Simulation summary

cubic Fe$_5$Ge$_3$ in Im-3m by DFT (PBEsol) -> shear modulus (Hill average) 94.56 GPa, Young's modulus (Hill average) 249.5 GPa, elastic constant C11 317.0 GPa, elastic constant C12 186.5 GPa, elastic constant C44 121.3 GPa, highest zone-centre vibration of the computed cell 311.3 cm⁻¹
hexagonal Ti$_2$AlN in P6$_3$/mmc, Na-on-Ti substitution, 1 out of 16 by OFR2 (remark: doubtful: it includes the strain energy of another functional's geometry) -> substitution energy 3.32 eV
Y6AuAg5 in P2/m, (001) surface, 7.6 Å film by HSE06 hybrid DFT -> calculated band gap 0.00 eV
In2O3 in Pbcn, (010) surface, 8.3 Å film by HSE06@PBE -> electron affinity 5.97 eV; vs measured: In2O3 (Ia-3): electron affinity = 4.5 eV
InCrO2 in R-3m, Mg substituting for In, 1 in 7 by PBEsol+DMFT -> largest lasting moment of a d shell in the paramagnet 2.909 μB, largest instantaneous moment of a d shell 3.058 μB
monoclinic Rb$_3$KAu$_2$Sb$_2$ in Pm, neutral K vacancy, calculated in a cell of 32 atoms by HSE06 hybrid DFT -> largest spin moment on one atom 0.063 μB
monoclinic Sb$_2$TeSe$_2$ in C2/m by BEEF-vdW -> transverse speed of sound in a polycrystal 1.463 km/s, elastic Debye temperature 152.1 K
(100)-oriented monoclinic AuAsTe surface in C2/m, slab thickness = 17.7 Å by MS0 -> calculated band gap 0.00 eV
black phosphorus in Cmce, substitutional Bi, 1 out of 24 by r2SCAN+D3(BJ) -> substitution energy 0.61 eV
(110)-oriented monoclinic YAu$_4$ surface in C2/m, slab thickness = 10.6 Å by HISS -> density of states within about 0.2 eV of the Fermi level 0.307 states/eV per atom
MnRuNiGa in F-43m, neutral Ni-on-Ga antisite, 32-atom cell by DFT (PBEsol) -> largest spin moment on one atom 3.050 μB
Mg2ZnCd2HgTe6 in Cm by HSE06 hybrid DFT -> volume 33.7 Å³ per atom
tetragonal potassium uranate in I4/mmm, neutral U vacancy, supercell size: 35 atoms, reference: pure elements by DFT (PBEsol) -> formation energy 20.60 eV
tetragonal LaCuAuGe$_2$ in I-4m2 by DFT (PBEsol) -> density of states within about 0.2 eV of the Fermi level 0.267 states/eV per atom, shear modulus (Hill average) 42.06 GPa, Young's modulus (Hill average) 111.5 GPa, elastic constant C11 174.2 GPa, elastic constant C12 54.09 GPa, elastic constant C13 82.74 GPa
monoclinic Hg$_4$BiS$_2$Cl$_5$ in P2$_1$, Cd-on-Hg substitution (site 2 of 4), 1 out of 8 by PET-OMat-S (machine-learned potential) -> substitution energy -0.95 eV
(11-20)-oriented trigonal TiNb$_3$C$_2$As$_2$ surface in P3m1, slab thickness = 8.2 Å by optB88-vdW -> calculated band gap 0.00 eV
rhombohedral Sn$_2$Te$_3$ in R-3m, Br-on-Te substitution (3-fold site), 1 out of 21 by PET-OMAD-S (machine-learned potential) (remark: doubtful: it includes the strain energy of another functional's geometry) -> substitution energy -0.80 eV
(001)-oriented monoclinic Pt$_2$Ni$_8$Ga surface in C2/m, slab thickness = 10.9 Å by HSE06 hybrid DFT (remark: doubtful: it includes the strain energy of another functional's geometry) -> surface energy 1.72 J/m²
monoclinic RbTlIn$_2$I$_4$ in P2/m by DFT (PBEsol) -> mean electronic relative permittivity 5.748, long-wavelength refractive index (mean over directions) 2.397
Mn6Co5Pt in Immm, neutral Co vacancy (site 1 of 3), 24-atom cell by HSE06 hybrid DFT -> density of states within about 0.4 eV of the Fermi level 0.419 states/eV per atom, spin polarisation near the Fermi level -44.16 %, net spin moment of the cell 59.6 μB, largest spin moment on one atom 3.872 μB
NbReS4 in P-1, Bi substituting for Nb, 1 in 6 by HSE06+D3(BJ) -> substitution energy 4.45 eV
monoclinic Ta$_3$WS$_7$Se in Cm, neutral interstitial N atom, supercell size: 36 atoms, reference: pure elements by r2SCAN meta-GGA (remark: doubtful: it includes the strain energy of another functional's geometry) -> formation energy 1.58 eV
hexagonal Nb$_3$S$_4$ in P6$_3$/m, Ta-on-Nb substitution, 1 out of 12 by optB88-vdW (remark: doubtful: it includes the strain energy of another functional's geometry) -> substitution energy 0.34 eV
tetragonal ScZr$_2$Zn$_5$ in I4/mmm by PET-MAD-S 1.6 (machine-learned potential) (remark: without LO-TO splitting) -> highest zone-center phonon 256 cm⁻¹